Calculated properties

When SrRhGa (P4/nmm) (-1.5% biaxial strain in the (001) plane) is calculated with MACE-MPA-0 (machine-learned potential), the lowest optical phonon frequency at Γ (imaginary shown as negative) is 84.05 cm-1.

When Ga3NP2 (C222) (on the lattice of Al3NP2) is calculated with r²SCAN, the average distance from each atom to its closest neighbor is 2.116 angstrom and the mean first-shell distance ⟨R⟩ for the Ga site is 2.023 angstrom.